Ba2IrCu (R3m) by optPBE-vdW => volume 35 Å³ per atom